DFT results

monoclinic Ca₂ZnO₃ (space group C2/c, monoclinic) by the study of doping limits (r²SCAN, against HSE06's band edges) → EC − EF at the n-type doping limit 1.00 eV, p-type Fermi level limit above Ev 0.71 eV
monoclinic Sr₃Ni₂Ga₃ (space group C2/m, monoclinic) by r²SCAN → net spin moment 0.00 μB/atom
orthorhombic red lead (Pb₃O₄) (space group Pbam, orthorhombic), (100)-oriented surface by r²SCAN → surface energy per unit area 0.32 J m-2
rhombohedral ordered CdTe₀.₅Se₀.₅ (space group R3m, rhombohedral) by r²SCAN+rVV10 → net spin moment 0.00 μB/atom
orthorhombic holmium manganite by r²SCAN+U → mass density 7.93 g/cm3, E_compound − E_competing phases 13 meV per atom
tetragonal Mn₄Co₅Ga (space group P4/mmm, tetragonal) by r²SCAN+rVV10 → bulk modulus K 199 GPa
hexagonal ZrMn₆Sn₆ (space group P6/mmm, hexagonal), (0001)-oriented surface by RPBE → workfunction 4.48 eV
orthorhombic MgGa₂GeN₄ (space group Pmn2₁, orthorhombic), antisite Mg on the Ga sublattice by r²SCAN, against HSE06's band edges → energy of the defect's acceptor level (E_VBM = 0) 0.62 eV, trap depth of the deepest defect level, relative to the nearest band edge 0.62 eV
monoclinic RhSe₂Cl₇ (space group P2₁/c, monoclinic), (121̄)-oriented surface by r²SCAN+rVV10 → surface energy per unit area 0.15 J m-2
Ti4NiAl11 (space group P4mm) by r²SCAN → modulus of rigidity (G) 89 GPa, Young's modulus 215 GPa
orthorhombic MgP₂ (space group Pna2₁, orthorhombic), (100)-oriented surface by the study of adsorption in HSE06 (starting from r²SCAN+rVV10's structures) → energy of adsorption of CO from the Heyd–Scuseria–Ernzerhof (HSE06) functional -0.37 eV
monoclinic ScGaO₃ (space group C2/m, monoclinic) by r²SCAN → bulk modulus K 161 GPa